Computed values

La2Y2Ge2O (I4/mmm), N substituting for O, 1 in 5 / r2SCAN / substitution energy E_sub: 2.45 eV
Al3CuNi3Pt (P4mm), point defect Ag_Pt, 1 in 4 / LDA (remark: doubtful: it includes the strain energy of another functional's geometry) / substitution energy E_sub: 1.24 eV